r2SCAN shifted to the HSE06 gap gives B7Li5O14Rb2 (space group Ama2) a refractive index in the long-wavelength limit of 1.56, an electronic dielectric constant of 2.43, a refractive index at 589 nm of 1.57, a static electronic birefringence of 0.017, an optical anisotropy Δn (589 nm) of 0.018 and a νd of 77.
r2SCAN+rVV10 shifted to the HSE06 gap gives KLiCu2Cl4 (space group I222) a refractive index in the long-wavelength limit of 1.77, an electronic dielectric constant of 3.12, a refractive index at 589 nm of 1.80, a static electronic birefringence of 0.023, an optical anisotropy Δn (589 nm) of 0.014 and a νd of 29.
r2SCAN shifted to the HSE06 gap gives N12NpPa6 (space group R-3) a refractive index in the long-wavelength limit of 2.93, an electronic dielectric constant of 8.59, a refractive index at 589 nm of 3.16, a static electronic birefringence of 0.065, an optical anisotropy Δn (589 nm) of 0.084 and a νd of 9.9.
r2SCAN shifted to the HSE06 gap predicts that SrRhRuO6 (space group P312) has a refractive index in the long-wavelength limit of 3.26, an electronic dielectric constant of 10.6, a refractive index at 589 nm of 2.18, a static electronic birefringence of 1.209, an optical anisotropy Δn (589 nm) of 2.080 and a direct absorption edge (α = 1 μm⁻¹) of 1.29 eV.
r2SCAN+rVV10 shifted to the HSE06 gap gives GeP4Sr4 (space group P-43n) a refractive index in the long-wavelength limit of 2.75, an electronic dielectric constant of 7.59, a refractive index at 589 nm of 3.33, a direct absorption edge (α = 1 μm⁻¹) of 1.98 eV, a theoretical onset energy in excess of the band gap Eg of 0.23 eV and a direct absorption edge (α = 10 μm⁻¹) of 2.37 eV.
r2SCAN+U+rVV10 shifted to the HSE06 gap gives KLi2MnBr6 (space group P-1) a refractive index in the long-wavelength limit of 1.98, an electronic dielectric constant of 3.94, a refractive index at 589 nm of 1.81, a static electronic birefringence of 0.425, an optical anisotropy Δn (589 nm) of 0.238 and a direct absorption edge (α = 1 μm⁻¹) of 1.34 eV.
r2SCAN shifted to the HSE06 gap+SOC gives FrNaTe (space group P4/nmm) a refractive index in the long-wavelength limit of 2.12, an electronic dielectric constant of 4.48, a refractive index at 589 nm of 2.29, a static electronic birefringence of 0.010, an optical anisotropy Δn (589 nm) of 0.004 and a direct absorption edge (α = 1 μm⁻¹) of 2.42 eV.
r2SCAN shifted to the HSE06 gap predicts that Ag4P8Si (space group I4_1/a) has a refractive index in the long-wavelength limit of 3.44, an electronic dielectric constant of 11.9, a refractive index at 589 nm of 4.42, a static electronic birefringence of 0.055, an optical anisotropy Δn (589 nm) of 0.001 and a direct absorption edge (α = 1 μm⁻¹) of 2.01 eV.
r2SCAN shifted to the HSE06 gap gives CeEr3S6 (space group P2_1/m) a refractive index in the long-wavelength limit of 2.39, an electronic dielectric constant of 5.73, a refractive index at 589 nm of 2.47, a static electronic birefringence of 0.035, an optical anisotropy Δn (589 nm) of 0.089 and a direct absorption edge (α = 1 μm⁻¹) of 1.82 eV.
r2SCAN+rVV10 shifted to the HSE06 gap predicts that CsAgZrS3 (space group P21/m) has a refractive index in the long-wavelength limit of 2.47, an electronic dielectric constant of 6.09, a refractive index at 589 nm of 2.71, a static electronic birefringence of 0.237, an optical anisotropy Δn (589 nm) of 0.368 and a direct absorption edge (α = 1 μm⁻¹) of 2.34 eV.
r2SCAN shifted to the HSE06 gap gives BaPdCr2O8 (space group P-3) a refractive index in the long-wavelength limit of 2.31, an electronic dielectric constant of 5.36, a refractive index at 589 nm of 2.54, a static electronic birefringence of 0.103, an optical anisotropy Δn (589 nm) of 0.196 and a direct absorption edge (α = 1 μm⁻¹) of 2.77 eV.
r2SCAN shifted to the HSE06 gap predicts that CrO8RbSe2 (space group P-3) has a refractive index in the long-wavelength limit of 1.71, an electronic dielectric constant of 2.93, a refractive index at 589 nm of 1.73, a static electronic birefringence of 0.011, an optical anisotropy Δn (589 nm) of 0.012 and a νd of 46.
r2SCAN shifted to the HSE06 gap predicts that AsBaFMg (space group P4/nmm) has a refractive index in the long-wavelength limit of 2.42, an electronic dielectric constant of 5.87, a refractive index at 589 nm of 2.63, a static electronic birefringence of 0.083, an optical anisotropy Δn (589 nm) of 0.122 and a direct absorption edge (α = 1 μm⁻¹) of 2.99 eV.
r2SCAN shifted to the HSE06 gap gives trirutile F6Li2Ti a refractive index in the long-wavelength limit of 1.55, an electronic dielectric constant of 2.41, a refractive index at 589 nm of 1.57, a static electronic birefringence of 0.028, an optical anisotropy Δn (589 nm) of 0.029 and a νd of 50.
r2SCAN+rVV10 shifted to the HSE06 gap gives KTl2TbBr6 (space group R3) a refractive index in the long-wavelength limit of 1.89, an electronic dielectric constant of 3.58, a refractive index at 589 nm of 1.95, a static electronic birefringence of 0.039, an optical anisotropy Δn (589 nm) of 0.045 and a νd of 22.
r2SCAN shifted to the HSE06 gap predicts that CaMgO6Ti2 (space group C2/c) has a refractive index in the long-wavelength limit of 1.87, an electronic dielectric constant of 3.48, a refractive index at 589 nm of 1.90, a static electronic birefringence of 0.044, an optical anisotropy Δn (589 nm) of 0.046 and a νd of 33.